Within r²SCAN+rVV10, the reaction Al-O + HCl → Al-Cl + H-O of one molecule with one Al-O bond in amorphous Al2SiO5 (at one 1.75 Å bond picked as typical, with the attacked Al bonded to 4 O, and the leaving O to 1 Si and 2 Al at angles of 116° and 150° to the bond, in the product) (remark: a learned potential made the glass; other bonds change too; the attacked bond doesn't fully break) is found to have a Bader atomic charge Q of the attacked aluminum centre of 2.48 e, a partial charge (Bader) on the leaving O of -1.57 e, a Bader charge of the molecule-derived Cl of -0.82 e and a q_Bader(transferred H) of 0.67 e.
Within r²SCAN+rVV10, the reaction Al-O + NH3 → Al-NH2 + H-O of one molecule with one Al-O bond in amorphous Al3O3N (at one 1.98 Å bond picked for a low transition state, with the attacked Al bonded to 4 O and 1 N, and the leaving O to 3 Al at angles of 89° and 138° to the bond, in the product) (remark: a learned potential made the glass; other bonds change too; the attacked bond doesn't fully break) is found to have a Bader atomic charge Q of the attacked aluminum centre of 2.49 e, a partial charge (Bader) on the leaving O of -1.54 e, a Bader charge of the molecule-derived N of -1.66 e and a q_Bader(transferred H) of 0.65 e.
The reaction Al-O + H2 → Al-H + H-O of one molecule with one Al-O bond in Zr2Al2O7 in the amorphous state (at one 1.81 Å bond picked for a low transition state, with the attacked Al bonded to 5 O, and the leaving O to 1 Al and 2 Zr at angles of 101° and 125° to the bond, with the molecule beside it, before it reacts) was studied in r²SCAN+rVV10 (remark: a learned potential made the glass), where its Bader atomic charge Q of the attacked aluminum centre equals 2.51 e, its partial charge (Bader) on the leaving O equals -1.40 e, its atoms-in-molecules (AIM) net charge of the molecule's attacking hydrogen equals -0.08 e and its q_Bader(transferred H) equals 0.04 e.
The reaction Al-O + CH3OH → Al-OCH3 + H-O of one molecule with one Al-O bond in LaAlO3 in the amorphous state (typical 1.75 Å Al–O bond, attacked Al bonded to 4 O, leaving O to 2 Al and 2 La at angles 85°, 121°, 126° to the bond, in the product) was studied in r²SCAN+rVV10 (remark: a learned potential made the glass; other bonds change too; the attacked bond doesn't fully break), where its Bader atomic charge Q of the attacked aluminum centre equals 2.50 e, its partial charge (Bader) on the leaving O equals -1.50 e, its Bader charge of the molecule-derived O equals -1.42 e and its q_Bader(transferred H) equals 0.62 e.